DFT results

Within DFT (PBEsol), a lead dopant on an aluminum site (Pb_Al) in Fe₂AlB₂ (P4/mbm) (1 in 6) is found to have a substitution energy E_sub of 5.35 eV.

the (100) MnFe₂Pt surface (I4/mmm) (5.4 Å film) was studied in r2SCAN meta-GGA (remark: not the ground state), where its work function Φ equals 4.26 eV.

Within r2SCAN meta-GGA, a neutral native silver interstitial (Agᵢ) in Fr₂AgAuCl₆ (I4/mmm) (30-atom cell, from the pure elements) is found to have an E_f of 0.69 eV.

Within SevenNet-0 (machine-learned potential), the (112̄0) SmTlS₂ surface (R3̄m) (4.1 Å film) is found to have a surface formation energy of 0.45 J/m².

A neutral palladium-on-gallium antisite (Pd_Ga) in ZrPd₆Ga (P4/mmm) (32-atom cell) was studied in r2SCAN meta-GGA, where its D(E) averaged from about 0.4 eV below to about 0.4 eV above EF equals 0.565 states/eV per atom.

the (110) Rh₅NiAl₄ surface (P4/mmm) (8.4 Å film) was studied in DFT (PBEsol), where its surface formation energy equals 2.19 J/m².

InGa₂Al₃Sb₄P₂ (P1) was studied in r2SCAN meta-GGA, where its harmonic average of the effective mass of holes over crystal directions equals 0.224 m_0 and its mixing energy relative to InGa₂Al₃Sb₆ and InGa₂Al₃P₆ in the R3 structure equals 46.86 meV/atom.

Within HSE06 hybrid DFT, the (110) surface of M-YTaO4 (C2/c) (9.5 Å film) is found to have a valence band maximum below the vacuum level of 6.23 eV.